Calculated properties

1. monoclinic As₂Se₂S in C2/m: rev-vdW-DF2 E_f -0.14 eV per atom
2. cubic Pa₃Ge in Pm-3m: r²SCAN E_f -0.32 eV per atom
3. Ag2CuPSe4 in I-4: r²SCAN E_f -0.17 eV per atom
4. Ca2Co2Rh3B4 in Fmmm: r²SCAN E_f -0.52 eV per atom
5. rhombohedral NaGaTe₂ in R-3m: r²SCAN+rVV10 E_f -0.54 eV per atom
6. tetragonal AgIn₃As₂Se₂ in P-4m2: r²SCAN+rVV10 E_f -0.42 eV per atom
7. orthorhombic nickel germanide in Pnma: r²SCAN E_f -0.26 eV per atom
8. PdAsS in P213: r²SCAN E_f -0.41 eV per atom
9. orthorhombic SrNbO₃: r²SCAN E_f -3.10 eV per atom
10. TlAsO2 in Cc: r²SCAN E_f -1.15 eV per atom
11. orthorhombic ZrSnO₄ in Cmmm: HSE E_f -2.61 eV per atom
12. Mn3Si2Se6 in P-31c: r²SCAN E_f -0.72 eV per atom